DFT results

CsKMgSe<sub>2</sub> [P-4m2] was studied in r2SCAN (remark: doubtful), where its directional harmonic mean hole mass ⟨1/m<sub>h</sub>*⟩⁻¹ equals 1.512 m0.
Au [I4/mmm] was studied in r²SCAN+rVV10, where its mean density of states in a window of roughly ±0.2 eV centred on E<sub>F</sub> equals 0.267 states/eV per atom, its average v<sub>F</sub> equals 14.61 10⁵ m/s, its elastic stiffness constant C<sub>11</sub> equals 148.9 GPa, its elastic stiffness constant C<sub>12</sub> equals 153.7 GPa, its elastic stiffness constant C<sub>13</sub> equals 154.9 GPa and its elastic stiffness constant C<sub>33</sub> equals 224.1 GPa.
fluorite-type CoSi2 [Fm-3m] was studied in PBEsol, where its mean density of states in a window of roughly ±0.2 eV centred on E<sub>F</sub> equals 0.338 states/eV per atom and its average v<sub>F</sub> equals 7.534 10⁵ m/s.
Fe5Co3Pt2 [P4/mmm] was studied in MACE-MPA-0 (machine-learned potential), where its elastic stiffness constant C<sub>44</sub> equals 119.7 GPa.
Within SevenNet-l3i5 (machine-learned potential), ZrRh<sub>3</sub>B<sub>2</sub> [P6/mmm] is found to have an elastic stiffness constant C<sub>44</sub> of 91.22 GPa, a ν<sub>VRH</sub> of 0.368, a longitudinal acoustic velocity (polycrystalline average) of 5.939 km/s, an aggregate shear-wave velocity V<sub>S</sub> of 2.712 km/s and a Θ<sub>D</sub> (elastic) of 388.4 K.
Within rev-vdW-DF2, CaZnBr<sub>4</sub> [P2/m] is found to have a mean Ca-site bond distance (CN = 6) of 2.867 angstrom.
Within LDA, Ca<sub>2</sub>PBr [P-6m2] (remark: doubtful) is found to have a directional harmonic mean hole mass ⟨1/m<sub>h</sub>*⟩⁻¹ of 0.830 m0.
Within PBEsol, NaO<sub>3</sub>Cl [P2<sub>1</sub>/m] is found to have a CBM effective mass of 2.41 m0.